First-principles data

Q: What does r2SCAN+rVV10 give for the ligand transfer F* + SiHCl(CH3)2 → Cl* + SiHF(CH3)2, which hands Cl to a top La atom (originally bonded to 9 F) on LaF3(0001) (1.33 nm² slab cell)?
A: The r(Cl-La) at the TS, bond formed is 3.03 Å, the r(Si-F) at the TS, bond formed is 1.91 Å, the interatomic Si-Cl distance in the activated complex (bond cleaved by the reaction) is 2.25 Å, the interatomic F-La distance in the activated complex (bond cleaved by the reaction) is 2.56 Å and the lower bound on the imaginary frequency of the transition state is 81 cm-1.